DFT results

Crystal	Symmetry	System	Functional	Remark	Result	measured
Cu₂TlGaS₄	No. 82	-	HSE06	-	computed bandgap 1.1 eV	-
SnBi₄S₇	No. 164	+1.2% axial strain in the [112̄0] direction	r2SCAN+rVV10	-	energy difference ΔE with respect to the unstrained lattice 0.826 meV atom⁻¹; uniaxial stress (tension positive) 0.858 GPa	-
La₂CuSi₃	No. 187	-	r2SCAN	-	ρab (phonon-limited, 300 K) 24.58 μΩ cm; ρph(300 K) along c 261.2 μΩ cm; electron mean free path (EMFP) at 300 K 5.508 nm	-
Na2SnGeI6	R3	-	r2SCAN	doubtful: this method may have relaxed the cell to another structure than the given one; without LO-TO splitting	highest-frequency Γ mode without LO–TO splitting 167 cm⁻¹	-
Sb2S5	Fdd2	-	GW (G0W0@PBEsol)	-	computed minimum vertical band gap 3.218 eV	-
ZrV2N3	P4/mmm	-	r2SCAN	-	E_f -1.4 eV per atom	-
Ba₄SnSiO₈	No. 6	-	optB86b-vdW	doubtful: it includes the strain energy of another functional's geometry	E_f -2.8 eV per atom	-
chalcopyrite copper aluminum sulfide	-	-	r2SCAN	-	lowest Γ-point phonon frequency excluding acoustic modes (imaginary reported as negative) 82.29 cm⁻¹; mean clamped-ion dielectric constant 5.999; n∞ (orientational average) 2.449; optical anisotropy Δn (ne − no) -0.022	refractive index = 2.4 (chalcopyrite)
Sr3SnS4	Pmm2	at 6 GPa	HSE06	-	density 4.317 g/cm3; mean nearest-neighbour distance 2.841 Å; mean distance between the Sr site and its first-shell neighbors 3.199 Å	-
YZnGa	No. 186	4 GPa	r2SCAN+SOC	-	cell volume per atom 19 Å3/atom	-
CaSeO₄ (calcium selenate)	No. 141	-	vdW-DF-cx	doubtful	mh* (harmonic average over directions) 3.386 m₀	-
RbLiMgS2	I-4m2	-	r2SCAN	-	E_f -1.6 eV per atom	-
CoPt₃O₆	No. 65	4 GPa	r2SCAN+rVV10	not the ground state	magnetic moment 0.3 μB per atom	-
Cd₄STe₃	No. 156	-	PET-MAD-S 1.6 (machine-learned potential)	-	mean κ_lat (T = 300 K) 2.694 W/(m K); in-plane (⊥ c) lattice thermal conductivity at 300 K 2.731 W/(m K); c-axis lattice thermal conductivity at 300 K 2.619 W/(m K); mean phonon thermal conductivity κph at 300 K, excluding phonon-isotope scattering 2.721 W/(m K)	-
Y₆Zn₂AlIn₃	No. 107	-	PET-MAD-S 1.6 (machine-learned potential)	without LO-TO splitting	highest-frequency Γ mode without LO–TO splitting 230 cm⁻¹	-
HgGa2Se4	P-42m	-	r2SCAN	-	lowest Γ-point phonon frequency excluding acoustic modes (imaginary reported as negative) 41.90 cm⁻¹	-
Pd2AgSn	Fm-3m	-	HSE06	doubtful: it includes the strain energy of another functional's geometry	E_f -0.5 eV per atom	-
Mo₂Si₃C₅	No. 160	ε_biax = +1% in the (0001) plane	r2SCAN	-	cell volume per atom 11 Å3/atom	-
Ta₂PtCu₃	No. 166	at the lattice parameters of Ta₂PtAl₃	r2SCAN+SOC	-	average DOS within approximately ±0.2 eV of the Fermi level 0.916 states/eV per atom	-
Be₂PbZnTe₄	No. 156	-	PBEsol	doubtful: the gap is so narrow that the bands may be inverted	effective mass of electrons 0.49 m₀	-
As₄S₃O	No. 1	-	PET-OMAD-S+D3(BJ) (machine-learned potential)	-	cell volume per atom 19 Å3/atom	-
ZnPbF₆	No. 148	-	optB88-vdW	-	E_f -2.2 eV per atom	-
TaWV₂S₈	No. 25	ε_biax = +2.4% in the (010) plane	LDA	-	magnetic moment 0.1 μB per atom	-
Zr₃RhNi₂	No. 123	-	r2SCAN	without LO-TO splitting	highest-frequency Γ mode without LO–TO splitting 187 cm⁻¹	-